First-principles data

compound, case, functional, remark, result
gaseous RhI3, name: rhodium triiodide, binary-encounter-Bethe (BEB) theory on G0W0 levels//ωB97X-D3(BJ), not checked against measurements; a ground state's spin is unsure, ⟨σ_ion v⟩ for Maxwellian electrons at kT_e = 2 eV 1.4e-15 m³/s; ⟨σ_ion v⟩ for Maxwellian electrons at kT_e = 3 eV 9.5e-15 m³/s; ⟨σ_ion v⟩ for Maxwellian electrons at kT_e = 5 eV 4.9e-14 m³/s; ⟨σ_ion v⟩ for Maxwellian electrons at kT_e = 10 eV 2.1e-13 m³/s
"hydroxylated α-cristobalite SiO2(101) (single silanols, 4.9 OH/nm²)", "Sb atom (in C5H14OSbSeSi; bonded to O and Se, and to O of the surface) of the adsorbed product of the step O-Sb(OEt)2* + Se(SiMe3)2 → O-Sb(OEt)(Se(SiMe3))* + SiMe3(OEt) (earlier: Sb(OEt)3 binds at O-H and loses OEt as EtOH), adsorbate coverage of 0.61 per nm²", r2SCAN ΔSCF on r2SCAN+rVV10 geometries, "not checked against measurements; the product may have lower forms; less sure, as electrons probably drifted into a level that the hole pulls down", core-level Sb 3d5/2 binding-energy shift (relative to Sb bonded to 3 O in gaseous Sb(OEt)3) -0.02 eV; final-state (screening) part of the Sb 3d5/2 shift (relative to Sb bonded to 3 O in gaseous Sb(OEt)3) -0.97 eV
"amorphous mixed oxide of indium, gallium and zinc in the atomic proportions 5:1:6", "O atom (bonded to 1 Ga and 3 Zn; 2.75 Å from the defect) at interstitial H (charge -1; as H on metal; nearest metals In at 1.8 Å, Ga at 2.2 Å, Zn at 2.6 Å, Zn at 2.7 Å and Ga at 2.9 Å)", DFT-r2SCAN, such values missed their lab check; a learned potential made the glass; usually not the lowest form at this charge, NQCC C_Q for ¹⁷O -2.34 MHz; quadrupole asymmetry parameter η 0.73
the reaction PF2* → PF* + F* on Al-terminated NiAl(100), -, optB88-vdW//rev-vdW-DF2, not checked against measurements; an adsorbate has partly split, "reaction energy E_rxn, non-interacting separate adsorbates -1.00 eV"
the reaction Al(C2H5)3* → Al(C2H5)2* + C2H5* on Al/Ir-terminated IrAl(110) precovered with 2.9 CH2CHCH2 per nm², 1.02 nm² cell, r2SCAN+rVV10//rev-vdW-DF2, "the same calculation in rev-vdW-DF2 missed its lab check on clean surfaces' barriers; an adsorbed state may be short-lived; it may split as it lands; the barrier may be too high, as the path starts above the reactants' lowest state; the layer rearranges into a higher form than its reference, and a lower one may exist; no saddle was found on the path", "forward barrier on the proposed reaction coordinate, measured from the adsorbed reactant 0.82 eV"
NF3 adsorbed on bare MgO(100), "coverage 0.71 per nm², reacted: split into NF (on Mg and O) and 2 × F (on Mg), 2 F-N bonds opened", RPBE-D3//r2SCAN+rVV10, not checked against measurements; other products may be lower, reactive adsorption energy relative to the gas-phase molecule (negative = exothermic) -1.49 eV
amorphous In-Zn mixed oxide with a molar In-to-Zn ratio of 5:1, "O atom (bonded to 2 In and 1 Zn at 1.98 to 2.15 Å), defect-free, melt-quenched sample 3", LAK on r2SCAN geometries, such values missed their lab check; a learned potential made the glass, NQCC C_Q for ¹⁷O 2.47 MHz
parallel bilayer of Sb2Te3 in AbCaB AbCaB stacking, "stacking notation starts at the bottom, capitals mark anions", r2SCAN+rVV10, not checked against measurements, "valence band edge vs. the vacuum level above the top surface (at 0.08 of the way along Γ→K) -4.893 eV; contribution of layer 1 from the bottom to the valence band maximum 50 %; contribution of layer 2 from the bottom to the valence band maximum 50 %; conduction band edge position Ec relative to the upper vacuum level, at 0.14 of the way from the zone center to M -4.237 eV; layer 1 contribution to the CBM (layers counted from the bottom) 50 %; layer 2 contribution to the CBM (layers counted from the bottom) 50 %"
TeO2 (amorphous), "reaction Te-O + NH3 → Te-NH2 + H-O of one molecule with one Te-O bond, single typical site: bond length 2.03 Å, Te under attack with 4 O neighbors, departing O with 2 Te neighbors and a bond angle of 123°", r2SCAN+rVV10, this method missed its lab check on reaction energies; a learned potential made the glass; other bonds change too; the attacked bond doesn't fully break; the search may have missed a lower form, "ΔG_rxn (25 °C, each gas at 1 bar) 2.24 eV; ΔG_rxn (400 °C, each gas at 1 bar) 2.87 eV; ΔG_rxn (900 °C, each gas at 1 bar) 3.66 eV"
Li solute atom at a CSL interface of Cu(111) and Ru(0001), "solute on the most open Cu site, interfacial coverage 1 atom / 0.72 nm², surface cells matched 13:12, rotation 16.1°, Ru strained -2.7% and -2.7%", DFT-r2SCAN, "not checked against measurements; an idealized interface, with no sites tried inside the Ru", segregation energy ΔE_seg from a bulk Cu substitutional site (negative if bound) -0.15 eV
in-plane migration of the substitutional Mn plus Rh-site vacancy pair along the Σ3 (111)[1-10] symmetric tilt boundary of RhAl with the CsCl structure, -, RPBE, not checked against measurements, point-defect segregation energy from bulk RhAl (negative if exothermic) -0.26 eV
pristine bixbyite Sc2O3(111) surface, "reaction Sc(CF3COO)* + CF3COOH(g) → Sc(CF3COO)2* + H* (on O) at a top Sc atom (originally bonded to 5 O), lateral cell area of 1.67 nm²", RPBE//r2SCAN+rVV10, not checked against measurements; a state may be metastable, energy of reaction for ligand uptake -0.10 eV